| Formula | Space group | System | expt. | Functional | Remark | Theoretical band gap [eV] |
|---|---|---|---|---|---|---|
| orthorhombic Mn$_{3}$Fe$_{3}$PdNi | Cmme | - | - | PBEsol | - | 0.00 |
| cubic LuNiZn$_{4}$ | F$\bar{4}$3m | - | - | revTPSS | - | 0.00 |
| monoclinic Sc$_{4}$ZrS | C2/c | at 2 GPa | - | HSE06 | - | 0.00 |
| Al2ClBr5 | Pm, No. 6 | - | - | HSE06+D3 | - | 5.10 |
| trigonal BeZn$_{5}$Se$_{2}$Te$_{4}$ | P3m1 | - | - | HSE06 | - | 1.68 |
| monoclinic ordered Cd$_{0.4}$Hg$_{0.4}$Zn$_{0.2}$Se$_{0.6}$S$_{0.4}$ | Cm | - | - | TPSSh | - | 0.81 |
| hexagonal FeZn$_{2}$Al$_{6}$ | P$\bar{6}$2m | - | - | rMS-RPBEl | - | 0.00 |
| tetragonal FePt$_{3}$Cd$_{2}$ | P4/mmm | - | - | SOGGA | - | 0.00 |
| Hf2Te3SeCl4 | Cm | on the lattice of Hf2Te3SCl4 | - | HSEsol | - | 0.97 |
| rhombohedral MnAl$_{2}$TiO$_{6}$ | R3 | (0001) biaxial strain, ε$_{∥}$ = +1%, ε$_{⊥}$ = 0 | - | LC-ωPBE | not the ground state | 8.86 |
| Cr8Al | I4/mmm | -1% uniaxial strain along [001] | - | PBEsol | - | 0.00 |
| rhombohedral Ga$_{3}$AlBSb$_{5}$ | R3m | - | - | HSE06 | - | 0.00 |
| monoclinic BaGd$_{2}$Se$_{3}$ | C2/m | - | - | HISS | - | 0.00 |
| triclinic ZrTa$_{3}$Pt$_{2}$Ge$_{4}$ | P1 | ordering with P1 symmetry, 50% of pairs unlike | - | HSE06 | - | 0.00 |
| trigonal V$_{2}$W$_{7}$ | P$\bar{3}$m1 | - | - | HSE06 | - | 0.00 |
| trigonal Ca$_{2}$PI | P3m1 | - | - | AM05 | - | 2.00 |
| Co5Cu3 | R-3m | +2.25% biaxial strain in the (0001) plane, other dimensions held | - | r2SCAN | - | 0.00 |
| U4B3C5 | Pmm2 | +1.2% uniaxial strain along [100] | - | HSE06 | - | 0.00 |
| tetragonal MnFe$_{2}$PdNi$_{2}$ | P4mm | - | - | HSE06 | doubtful: it relaxed to a cell whose proportions differ from the given one's by over 8% | 0.00 |
| rhombohedral Ga$_{3}$Al$_{4}$As$_{4}$Sb$_{3}$ | R3m | - | - | HSE06 | - | 1.16 |
| rhombohedral Co$_{2}$PtAl$_{4}$ | R$\bar{3}$m | - | - | optPBE-vdW | - | 0.00 |
| CsBrI6 | R-3m | - | - | HLE16 | - | 1.10 |
| LaSc3S6 | Imm2 | - | - | PBEsol | - | 0.92 |
| C6H9N3Se2 | P21 | - | - | r2SCAN+D3(BJ) | - | 1.63 |
| post-perovskite CaPtO$_{3}$ | - | - | - | GW (G0W0@r2SCAN) | - | 2.93 |
| monoclinic ordered Zr$_{2}$FePtSb$_{0.5}$As$_{1.5}$ | C2 | biaxial ε$_{∥}$ = -4.5%, (100) plane | - | HSE06 | - | 1.54 |
| CuAu-ordered GaP$_{0.5}$As$_{0.5}$ | - | (001) biaxial strain, ε$_{∥}$ = +2%, ε$_{⊥}$ = 0 | unstrained GaP0.5As0.5 (alloy, F-43m): band gap 2.05 eV | r2SCAN+rVV10 | - | 1.24 |
| tetragonal HfGeO$_{4}$ | I4$_{1}$/amd | - | - | PBEsol | - | 4.17 |
| cubic Ta$_{3}$Pd | Pm$\bar{3}$n | - | - | r2SCAN+rVV10 | - | 0.00 |
| rhombohedral Nb$_{4}$GaC$_{2}$ | R$\bar{3}$m | -1% strain applied along the [11$\bar{2}$0] axis | - | HSE06 | - | 0.00 |
| CsNaBi2Ti4O12 | Amm2 | -1.5% biaxial strain in the (001) plane | - | DD-RSH-CAM | - | 5.26 |
| C8H6Te2 | P21/c | at 0.5 GPa | - | PBE0-1/3 | - | 3.88 |